Simulation summary

formula & symmetry & method & N(EF) with SOC [per eV per atom] \\
\hline
Ba₂Pd₃AuSb₄ & P4̄m2 & r2SCAN+rVV10 & 0.47 \\
Rb₃PaNp₂Te₆ & C2/m & r2SCAN+rVV10 & 0.50 \\
YPt₉Ga₂ & P4/mmm & r2SCAN & 0.63 \\
La3Ir2Pd2Sn4 & Immm & r2SCAN & 0.54 \\